Simulation summary

| Crystal | System | Functional | Remark | Energy relative to the m-phase [meV per formula unit] |
|---|---|---|---|---|
| Si-doped tetragonal HfO2 (P42/nmc) with 12.5% of the cation sites substituted | stress-free, one quasi-random Hf28Si4O64 cell | LDA | the same calculation in r2SCAN+rVV10 missed its lab check; the monoclinic phase is strongly distorted; the tetragonal cell is distorted, and is tetragonal only on average | 17.6 |
| tetragonal (P42/nmc) Hf0.5Zr0.5O2 with P on 12.5% of the cation sites and compensating vacancies on 3.12% of the cation sites | stress-free, one quasi-random Zr14Hf13P4O64 cell | r2SCAN+rVV10 | this method missed its lab check; the tetragonal cell is distorted, and is tetragonal only on average | -69.1 |